Computed values

Crystal & Case & Theory & Remark & Result \\
\hline
reaction Mo(N(CH3)2)4(NH2)* → Mo(N(CH3)2)3(NH2)* + N(CH3)2* on Mo/N-terminated β-Mo2N(001) & - & r2SCAN+rVV10//rev-vdW-DF2 & the same calculation in rev-vdW-DF2 missed its lab check; may include the slab's own magnetism & energy barrier for the surface reaction from the adsorbed initial state 0.24 eV \\
a single Ni adatom on Mo(110) & unreacted with the surface & RPBE & the same calculation in r2SCAN+rVV10 missed its lab check & adatom binding energy E$_b$, free-atom reference (positive = bound) 4.10 eV \\
AlMe3 adsorbed on bare α-MoO3(010) & intact molecule, surface coverage 0.77 nm^-2 & rev-vdW-DF2//r2SCAN+rVV10 & not checked against measurements; the gap nearly closes, so it's sensitive to the cell and method; counts from the monomer, though the vapour can be largely dimers; at best metastable, as a reacted form is lower in r2SCAN+rVV10 & energy of adsorption, negative when adsorption is favorable -0.79 eV \\
the gas-phase reaction SiCl3(NEtMe) → SiCl2(NEtMe) + Cl & - & a collision-limit estimate on CCSD(T)//PBE0-D3(BJ) & not checked against measurements & log10 of an upper bound on the high-pressure rate constant in s⁻¹ at 200 °C -33.2; log10 of an upper bound on the high-pressure rate constant in s⁻¹ at 300 °C -24.4; log10 of an upper bound on the high-pressure rate constant in s⁻¹ at 400 °C -18.2 \\
amorphous SiO$_2$ with 4.1 OH/nm² & (cyclopentadienyl)tris(dimethylamido)hafnium adsorbed on a full inhibitor layer of methanesulfonic acid (bound by MeSO3H + OH* → CH3SO3* + H2O; 3.4 per nm²), slab cell with a surface area of 1.45 nm² & transition-state theory on r2SCAN+rVV10 & not checked against measurements; one patch of a glass that a learned potential made; the slab has a lower form; with estimated vibrations & decadic logarithm of the molecular desorption rate constant in s⁻¹ at 150 °C 11.6 \\
interstitial B at the coincidence interface of Si-terminated CoSi2(111) with β-Si3N4(0001) & 1 solute per 0.49 nm², 4:1 surface unit cell match, twist angle 0°, Si$_3$N$_4$ strain -1.2% and -1.2% & r2SCAN & this method missed its lab check; an idealized interface, with no sites tried inside the Si3N4; the fracture surfaces are metastable & change in ideal work of separation per segregant atom, Rice-Wang thermodynamic model, segregant on the CoSi$_2$ fracture surface (negative if embrittling) -0.56 eV; ΔW$_{sep}$ (solute on the CoSi$_2$ fracture surface) -0.18 J/m^2 \\
dimerized (100) face of Si$_{0.5}$Ge$_{0.5}$ (2×1 reconstruction, every dimer atom singly H-terminated) & reaction Ge-H* + Ge2H6 → Ge-GeH2(GeH3)* + H2, slab cell with a surface area of 1.22 nm² & r2SCAN+rVV10 & this method missed its lab check on barriers; a lower path may exist; one random arrangement of the alloy & reaction barrier from the adsorbed state 1.98 eV; E$_{TS}$ relative to the separated reactants 1.61 eV \\
bcc W Σ3[1$\bar{1}$0](11 11 $\bar{4}$)/(1 1 16) ATGB & - & r2SCAN & not checked against measurements & W$_{sep}$ 6.16 J/m^2 \\